First-principles data

- Ag$_{2}$BaAs$_{2}$ [I4/mmm, No. 139], [001] axis strained uniaxially by -0.8%: r2SCAN mean transverse strain 0.302 %
- Li$_{2}$CsBr$_{3}$ [P$\bar{4}$m2, No. 115]: HSE06 lattice constant a 4.265 Å, lattice constant c 10.01 Å, density 3.524 g/cm³, mean distance to the nearest neighbour 2.752 Å
- Ta$_{2}$Ag$_{2}$MgBaO$_{8}$ [P$\bar{3}$, No. 147]: r2SCAN (remark: doubtful) hole mass (harmonic mean over directions) 3.617 m_e
- Ir3Pt2Al5 [P4/mmm], +1% biaxial strain in the (001) plane: PBEsol volume 13.8 Å³ per atom
- HfZnCuLiS$_{4}$ [P222, No. 16], [010] axis strained uniaxially by -1%: PBEsol (remark: doubtful) hole mass (harmonic mean over directions) 1.343 m_e
- Cr$_{2}$V$_{5}$Ti [I4/mmm, No. 139]: r2SCAN+rVV10 volume 13.0 Å³ per atom
- RhSrO$_{6}$Cl [P312, No. 149]: r2SCAN hole mass (harmonic mean over directions) 2.546 m_e
- AlAgTi [P6$_{3}$/mmc, No. 194]: SG4 density of states within about 0.2 eV of the Fermi level 0.939 states/eV per atom, shear modulus (Hill average) 60.61 GPa, Young's modulus (Hill average) 156.0 GPa, elastic constant C11 229.3 GPa, elastic constant C12 89.57 GPa, elastic constant C13 73.36 GPa
- Sn$_{4}$Fe [P4/mcc, No. 124]: PBEsol elastic constant C44 33.62 GPa, Poisson's ratio (Hill average) 0.302, longitudinal speed of sound in a polycrystal 3.694 km/s, transverse speed of sound in a polycrystal 1.967 km/s, elastic Debye temperature 233.6 K
- WHfO$_{4}$ [P4/nmm, No. 129], +2% biaxial strain in (001), no Poisson relaxation: r2SCAN density of states within about 0.4 eV of the Fermi level 0.665 states/eV per atom, energy relative to the unstrained cell 18.15 meV/atom, mean in-plane stress, positive in tension 14.24 GPa
- Ti2HfTaC2N2 [C2/m]: SevenNet-0 (machine-learned potential) volume 10.8 Å³ per atom
- H$_{4}$GeNI$_{3}$ [R3, No. 146]: LDA (remark: doubtful: it relaxed to a cell whose proportions differ from the given one's by over 8%) mean electron mass 0.26 electron masses
- Hg$_{3}$CdS$_{2}$Te$_{2}$ [R3m, No. 160]: HSE06 computed band gap 0.00 eV
- Si3As4 [P-43m]: HSE06+D3(BJ) computed smallest direct gap 1.037 eV
- UFe₄C₄ [I4/m, No. 87]: r2SCAN density of states within about 0.2 eV of the Fermi level 0.690 states/eV per atom, spin polarisation near the Fermi level -22.84 %, largest spin moment on one atom 1.732 μB
- GaP [R-3m]: PBE0@PBE computed band gap 2.07 eV [experimental value: GaP (phase not stated): band gap = 2.2 eV (indirect, at 0 or 4 K)]
- InTlHf$_{2}$Sc$_{4}$ [P4/mmm, No. 123], +1.5% biaxial strain in (001), no Poisson relaxation: HSE06 computed band gap 0.00 eV
- MgZn2O3 [P-3m1], -0.8% biaxial strain in the (0001) plane: MACE-MPA-0 (machine-learned potential) volume 9.9 Å³ per atom
- MoAl$_{6}$O$_{12}$ [R$\bar{3}$, No. 148]: HSE06 computed smallest direct gap 3.991 eV
- zirconium monosulfide [P6$_{3}$/mmc, No. 194]: HSE06 computed band gap 0.00 eV [experimental value: ZrS (NaCl type, Fm-3m): band gap = 0 eV (a metal, no gap)]
- ZnCuPdLa [R3m, No. 160]: HSE06 volume 20.5 Å³ per atom
- PtSnZrSe$_{6}$ [R3, No. 146], at 1 gigapascals: r2SCAN+D3(BJ) volume 24.1 Å³ per atom
- Ni$_{2}$IrW [I4/mmm, No. 139], lattice parameters set to WCoNi$_{2}$ values: r2SCAN mean distance to the nearest neighbour 2.478 Å, mean distance from the Ir site to its 12 nearest neighbours 2.534 Å
- SbNS2Cl6 [Immm]: r2SCAN+D4 computed smallest direct gap 2.198 eV
- Ni$_{3}$Pt$_{2}$Co$_{2}$ [R$\bar{3}$m, No. 166], [1$\bar{1}$00] axis strained uniaxially by -2.4%: r2SCAN net moment 0.95 μB per atom
- ZnPdLa$_{2}$Sb$_{2}$O$_{2}$ [P$\bar{4}$m2, No. 115]: r2SCAN volume 21.2 Å³ per atom
- ZnS [P3m1]: PBEsol energy of formation -0.83 eV per atom [experimental value: ZnS (zincblende, F-43m): formation enthalpy = -206 kJ/mol, or -1.068 eV/atom (298.15 K)]
- TlRb$_{2}$As [Amm2, No. 38]: r2SCAN transverse speed of sound in a polycrystal 1.232 km/s, elastic Debye temperature 119.8 K
- Ta$_{8}$Sb [I4/mmm, No. 139]: r2SCAN density of states within about 0.2 eV of the Fermi level 0.896 states/eV per atom
- CaH$_{4}$O$_{2}$Br$_{2}$ [C2/m, No. 12]: MACE-MPA-0 (machine-learned potential) shear modulus (Hill average) 4.81 GPa, Young's modulus (Hill average) 13.35 GPa, Poisson's ratio (Hill average) 0.389, longitudinal speed of sound in a polycrystal 3.412 km/s, transverse speed of sound in a polycrystal 1.456 km/s, elastic Debye temperature 183.0 K
- AlIn$_{6}$P$_{5}$Sb$_{2}$ [R3m, No. 160], (0001) biaxial strain, ε = -2.4%: PBEsol energy relative to the unstrained cell 12.19 meV/atom, mean in-plane stress, positive in tension -3.008 GPa
- Si$_{3}$CGe$_{2}$ [Imm2, No. 44], at 6 gigapascals: PBEsol density of states within about 0.2 eV of the Fermi level 0.101 states/eV per atom